Computed values

According to PBEsol ΔSCF on r2SCAN+rVV10 geometries, an Al atom (bonded to H and 2 C, and to O of the surface) of intact adsorbed AlHMe2 on amorphous Al2O3 with 7.2 OH per nm² (coverage 0.90 per nm²) (remark: its lab check passed, but had no case like this; one small patch, and a learned potential made the glass; the surface is metastable, as it has a lower form; its calibration, in a metal, may not carry over; a bond of the surface opens) has an EB(Al 2p3/2) (adsorbate-free surface E_vac = 0, calibrated to one experimental line) of 77.57 eV.